1. As1 Mn2 P1 S6, two-dimensional structure, +3% in-plane biaxial strain: SCAN (remark: doubtful) electron affinity (EA) 5.74 eV
2. Ge1 Sb2 Se2 Te2, two-dimensional structure: rVV10 (remark: doubtful) electron affinity (EA) 5.69 eV
3. GeNBr, sheet, on the lattice of TiNBr: DFT (r2SCAN) electron affinity (EA) 5.24 eV
4. chromium disulfide, two-dimensional structure: DFT (r2SCAN) electron affinity (EA) 5.10 eV
5. Cl2 I1 P1 Sc2, two-dimensional structure, +1.5% in-plane biaxial strain: DFT (PBEsol) electron affinity (EA) 3.73 eV
6. Ge2 In1 S5 Sb1, two-dimensional structure, +1.2% in-plane biaxial strain: DFT (PBE) (remark: doubtful) electron affinity (EA) 4.84 eV
7. Pt3 S3 Se1 Te2, two-dimensional structure, +2% in-plane biaxial strain: hybrid DFT (HSE06) (remark: doubtful) electron affinity (EA) 3.71 eV
8. zirconium(IV) sulfide, two-dimensional structure, uniaxially strained by -1.5% along a shortest lattice vector: DFT (r2SCAN) electron affinity (EA) 5.28 eV
9. In3AlGa2Se6, sheet, +2.4% biaxial strain in its plane: rVV10 (remark: doubtful) electron affinity (EA) 5.04 eV
10. Br4 Cd1 Co1, two-dimensional structure, -2% in-plane biaxial strain: DFT (PBE) electron affinity (EA) 5.67 eV
11. zirconium(IV) molybdate, two-dimensional structure, uniaxial strain of +3.2% in the sheet plane, transverse to the shortest primitive vector, no Poisson relaxation: PBE+U electron affinity (EA) 5.32 eV
12. Se1 Te1 W1, two-dimensional structure: HSE06@PBE electron affinity (EA) 3.23 eV